HgBr₂ (mercury dibromide) in Cmc2₁, orthorhombic was studied in r2SCAN, where its electron density-of-states effective mass equals 0.40 m_0, its minimum directional electron effective mass equals 0.34 m_0, its m*e along the heaviest axis equals 0.56 m_0, its energy separation to the next conduction band at the CBM equals 1.17 eV, its hole DOS mass equals 4.89 m_0 and its hole effective mass in the lightest direction equals 1.06 m_0.

Within r²SCAN, averaged at 300 K, calcite-type gallium orthoborate in R3̄c, rhombohedral is found to have an avg. mh* of 2.40 m_0.

LiZrCu4 in F-43m was studied in r2SCAN, where its formation energy per atom equals -0.10 eV/atom.

Within r2SCAN, Cs2NaBP2 in C2/m is found to have an electronic part of the relative permittivity at the r²SCAN level of 4.44.

Ho₂Cu₂GaSi in P3m1, trigonal was studied in r2SCAN, where its line resistivity at 8 nm linewidth and 300 K (square cross-section, r2SCAN) equals 60.2 μΩ-cm.

Li₂MgGe in Fm3̄m, cubic was studied in r2SCAN, where its volumetric mass density equals 2.94 g/cm3, its E_coh per atom equals 2.48 eV/atom and its N(EF) equals 0.169 per eV per atom.

HgIn2Se4 in I-4 was studied in a calculation of effective masses (r²SCAN on HSE06's structure, without spin-orbit coupling), where its hole effective mass in the lightest direction equals 0.78 m_0, its largest principal effective mass of holes equals 0.83 m_0, its energy separation to the next band at the valence band maximum equals 0.00 eV, its minimum energy separation to the next conduction band for states near the CBM equals 1.97 eV, its minimum splitting between the top two valence bands near the VBM equals 0.00 eV and its r2SCAN mean effective mass m* of the heavier carrier type equals 0.79 m_0.

Within r²SCAN+D4, VO(OH)₂ (oxovanadium(IV) hydroxide) in Amm2, orthorhombic is found to have a maximum local moment m_max of 0.69 Bohr magnetons, a magnetization of 0.00 T and an energy by which FM order is favored over the best competing order of -12 meV per magnetic atom.

trigonal trimagnesium diarsenide (carriers: holes) was studied in a calculation of masses (PBEsol's bands fitted to HSE06's, with spin-orbit coupling), where its assured hole complexity factor calculated with the HSE06 hybrid functional equals 2.1 and its minimum vertical separation between the two highest valence bands near the VBM (HSE06) equals 0.42 eV.

Within r2SCAN, monoclinic lanthanum dititanate is found to have a volumetric mass density of 5.76 g/cm3, an energy above the convex hull of competing phases of -27 meV/atom and an E_coh per atom of 7.01 eV/atom. When it is measured, the density is 5.78 g/cm³ (monoclinic layered perovskite, theoretical density from unit cell).

Within r2SCAN, LiVB₄ in P6/mmm, hexagonal is found to have a mean atomic volume of 8.4 A^3/atom.

rutile zinc(II) fluoride was studied in r2SCAN, where its electronic part of the relative permittivity at the r²SCAN level equals 2.42.

LiGeBO₄ in I4̄, tetragonal was studied in r²SCAN, of the electrons alone, at long wavelengths, where its Δn equals 0.010 and its refr. index equals 1.697. Measurements on LiGeBO4 (I-4) find a refractive index of 1.6857 (at 589 nm, middle principal value).

Within r2SCAN, Ca₂MgPd₃ in R3̄m, rhombohedral is found to have a formation energy per atom of -0.69 eV/atom.

Hg(IO₃)₂ (mercury diiodate) in P2₁/c, monoclinic was studied in r²SCAN+rVV10, where its magnetic moment equals 0.00 Bohr magnetons per atom.

Within r2SCAN, PbZr(AsO₄)₂ in I4̄, tetragonal is found to have a mean atomic volume of 11.9 A^3/atom.

Within r²SCAN+rVV10 with independent particles and HSE06's gap, at long wavelengths, TlI₃ (thallous triiodide) in C2/m, monoclinic (gap: HSE06, wavelength: 589, thickness: 500) is found to have a long-wavelength refractive index (IPA) of 3.14 and a static birefringence Δn (IPA) of 2.413.

Pt₄SiH in P4mm, tetragonal (element: H, at: M) was studied in a learned potential, harmonic, on a structure that the potential relaxed and DFT didn't, where its frequency of the softest zone-centre optic mode with a machine-learning interatomic potential (negative when imaginary) equals 67 cm⁻¹, its ML-potential frequency of the top Gamma-point phonon excluding the LO shift equals 656 cm⁻¹, its MLIP-predicted frequency of the softest cell-doubling mode (negative for an unstable mode) equals -17 cm⁻¹, its wavenumber of the largest imaginary mode from a machine-learned force field (written as negative, 0 if absent) equals -17 cm⁻¹, its highest phonon frequency from a machine-learned interatomic potential equals 659 cm⁻¹ and its MLIP minimum phonon frequency at M (imaginary modes shown as negative) equals 16 cm⁻¹.

Within PBEsol, Li₂Mg₂In in R3m, rhombohedral (wavelength: 300, thickness: 10) is found to have a minimum principal-axis plasma energy ħω_p,min of 4.91 eV, a second-largest principal plasma energy ħω_p as a fraction of the largest of 1, a reflectance at 300 nm of 80 %, a localized surface plasmon resonance quality factor −ε1/ε2 at 300 nm of 2.82, a lightness L* of 90 and a color coordinate a* of -2.

WMo₂O₉ in Amm2, orthorhombic was studied in r²SCAN+D4, where its mean atomic volume equals 13.1 A^3/atom.

Within r2SCAN, LaAl₂Ge₂ in P3̄m1, trigonal is found to have a lowest principal value of ρe-ph at 300 K from the r2SCAN functional of 17.62 μΩ-cm, a ratio of the largest to the smallest principal resistivity calculated with r2SCAN of 6.39, a Ziman resistivity ρe-ph at T = 77 K (r²SCAN) of 4.09 μΩ-cm, a temperature coefficient of the phonon-limited resistivity at 300 K in r2SCAN of 0.36 % per K, a Drude scattering time τ at 300 K of 10.4 fs and a r2SCAN plasma frequency of 4.38 eV.

Within r2SCAN, Sb2(AsO4)(PO4) in P21/m is found to have a volumetric mass density of 4.53 g/cm3, an energy above the convex hull of competing phases of 15 meV/atom and an E_coh per atom of 4.53 eV/atom.

Ti₄WSb in P4/mmm, tetragonal was studied in the learned potential PET-MAD, at its own relaxed structure and not DFT's, where its volume V after geometry optimisation with a machine-learned force field equals 17.19 A^3/atom, its MLIP formation energy (MLIP-relaxed structures) equals -0.184 eV/atom and its formation energy with respect to competing phases, with relaxations and energies from the same ML interatomic potential equals 156 meV/atom.

Within r2SCAN, NiCuBe2 in P4/mmm is found to have a theoretical band gap of 0.00 eV.

SrPb₅Bi₂ in I4/mmm, tetragonal was studied in a learned potential, which relaxed it where DFT didn't, where its equilibrium volume predicted by a machine-learned interatomic potential equals 30.52 A^3/atom, its E_form (relaxed and evaluated with an ML potential) equals -0.224 eV/atom and its MLIP E_hull (MLIP-relaxed structure) equals 40 meV/atom.

YbPdTl in P6̄2m, hexagonal was studied in r2SCAN, where its formation energy per atom equals -0.67 eV/atom.

rhombohedral GST-124 was studied in r²SCAN with spin-orbit coupling, where its E_inv (r2SCAN, negative for inverted bands) equals 0.08 eV.

Within r²SCAN, static, by perturbation theory, KNbMoO₆ in R3m, rhombohedral is found to have a powder average of the second-order non-linear coefficient d at zero frequency of 27.71 pm/V and a largest zero-frequency second-harmonic coefficient d for co-polarized fields of 37.01 pm/V.

CaZnGe in P6₃/mmc, hexagonal was studied in r2SCAN, where its magnetic moment equals 0.00 Bohr magnetons per atom.

Within r²SCAN+rVV10, CdIn₂Se₄ (cadmium indium selenide) in I4̄2m, tetragonal is found to have a formation energy per atom of -0.71 eV/atom.

CdTh(PO₄)₂ in P1̄, triclinic (temperature: 300) was studied in Boltzmann equation in r²SCAN, where its r2SCAN direction-averaged lattice thermal conductivity κL at 300 K equals 2 W m-1 K-1, its lattice thermal conductivity along the least conductive direction at 300 K (BTE, r2SCAN) equals 1.70 W m-1 K-1, its κL anisotropy (max/min) at 300 K from the r²SCAN phonon BTE equals 1.37, its r2SCAN average phonon linewidth-to-frequency ratio at 300 K equals 2.7 % and its proportion of κL due to wave-like phonon tunnelling at 300 K (Boltzmann equation, r2SCAN) equals 20 %.

Ca₂Pd₃Sb in R3̄m, rhombohedral was studied in PBEsol, where its phonon-limited electrical resistivity at 300 K in the lowest-resistivity direction equals 9.05 μΩ-cm, its resistivity anisotropy ρ_max/ρ_min equals 2.47, its Ziman resistivity ρe-ph at T = 77 K equals 2.88 μΩ-cm, its temperature coefficient of the phonon-limited resistivity at 300 K equals 0.349 % per K, its Drude scattering time τ at 300 K equals 15.1 fs and its unscreened plasma energy ħω_p calculated with the PBEsol functional equals 4.64 eV.